Computed values

We ran r2SCAN0 on ordered Hf0.75Zr0.25O2 (Pmm2, no. 25) and found that its theoretical largest eigenvalue gap in the neighborhood of the Fermi level is 7.187 eV and its theoretical energy separation between the highest filled and lowest empty states is 7.187 eV.
When a substitutional O impurity at the N site (site 3 of 4) in scandium indium nitride Sc5InN6 (P2/m, no. 10) (sublattice concentration 1/12) is calculated with PBE, the energy of substitution is -2.74 eV.